Simulation summary

compound	symmetry	case	method	remark	result
ordered Mg0.5Zn0.5O	P-3m1, #164	at p = 10 GPa	rigid-ion Morse (force field)	-	volume 9 Å³ per atom
Mg1 Ni3 Sc4	Im-3m, #229	-	DFT-LDA	-	longitudinal speed of sound in a polycrystal 5.942 km/s; transverse speed of sound in a polycrystal 3.249 km/s; elastic Debye temperature 429.5 K
MgSc2Zn	P4mm	-	MACE-MPA-0 (machine-learned potential)	without LO-TO splitting	highest zone-center phonon frequency 208 cm⁻¹
ordered Mg0.2Hg0.8Se0.8Te0.2	I-4m2, #119	(001) plane strained biaxially by +1.2%	DFT (PBEsol)	-	energy relative to the unstrained cell 1.012 meV/atom; mean in-plane stress, positive in tension 0.457 GPa
TiCoPtGa	I-4m2	-	DFT-LDA	-	density of states within about 0.2 eV of the Fermi level 0.448 states/eV per atom; mean Fermi velocity 2.204 10⁵ m/s
Ti1 Zn3 Zr4	P4/mmm, #123	-	DFT (PBEsol)	-	volume 18 Å³ per atom
Co3 Ga2 Ge1	Cmmm, #65	-	DFT-LDA	doubtful: it includes the strain energy of another functional's geometry	formation energy -0.3 eV per atom
B2 Co2 Mg1	I4/mmm, #139	-	MACE-MPA-0 (machine-learned potential)	without LO-TO splitting	highest zone-center phonon frequency 518 cm⁻¹
ordered Si0.5Ge0.5O2	P1, #1	(100) plane strained biaxially by +1%	r2SCAN meta-GGA	-	lattice constant a 4.907 Å; lattice constant b 7.466 Å; lattice constant c 7.508 Å; density 3.446 g/cm³; mean distance to the nearest neighbour 1.652 Å; shortest distance from Ge to its first shell of neighbours 1.728 Å
Co1 Cu1 Ni1 Sn2	P3m1, #156	(11-20) plane strained biaxially by +1%	CHGNet 0.3.0 (machine-learned potential)	-	volume 16 Å³ per atom
B4 Mo3 Ti1	Pmm2, #25	using the TiNb3B4 cell parameters	DFT (PBEsol)	-	resistivity at 300 K 26 μΩ cm
B2 Ca1 Ru3	P6/mmm, #191	using the CaCo3B2 cell parameters	SCAN	-	density of states within about 0.2 eV of the Fermi level 0.707 states/eV per atom
ordered ZrS0.5SeTe0.5	Pm, #6	-	DFT-LDA	-	volume 24 Å³ per atom
W2Ru3Al3	P-6m2	on the lattice of W2Ru3Ir3	HSE06 hybrid DFT	-	density of states within about 0.2 eV of the Fermi level 0.418 states/eV per atom
inverse Heusler Mn2FeGa	F-43m, #216	(001) plane strained biaxially by -3%	HSE12	doubtful	volume 16 Å³ per atom
As1 Au1	Cmcm, #63	using the AuSb cell parameters	PET-OMAD-S (machine-learned potential)	doubtful: it relaxed to a cell whose proportions differ from the given one's by over 8%	lowest optical phonon at the zone centre (negative if imaginary) 35.18 cm⁻¹
RbMg4P3	P4/mmm	-	DFT (PBEsol)	-	mean electron effective mass 0.37 electron masses
N6 Sc1 Y5	C2/m, #12	-	r2SCAN+D3(BJ)+SOC	-	computed smallest direct gap 0.952 eV
Co1 Cu1 Ni1	Imm2, #44	-	DFT (PBEsol)	-	density of states within about 0.2 eV of the Fermi level 1.202 states/eV per atom; mean Fermi velocity 2.322 10⁵ m/s; spin polarisation near the Fermi level -73.92 %; shear modulus (Hill average) 91.16 GPa; Young's modulus (Hill average) 238.9 GPa; largest spin moment on one atom 1.690 μB
Cs1 K2 P1	Fm-3m, #225	-	RPA@r2SCAN	-	formation energy -0.3 eV per atom
LaRu2GeP	I4mm	-	DFT-LDA	-	volume 17 Å³ per atom
Al1 Cs1 Se3	Cc, #9	(001) plane strained biaxially by +0.8%	B3LYP	-	computed band gap 3.1 eV
Bi1 Br2 H1	P6_3/mmc, #194	-	CAM-B3LYP	-	computed smallest direct gap 3.917 eV
RbZn4P3	R-3m	-	PET-OMat-S+D3(BJ) (machine-learned potential)	-	lowest optical phonon at the zone centre (negative if imaginary) 45.15 cm⁻¹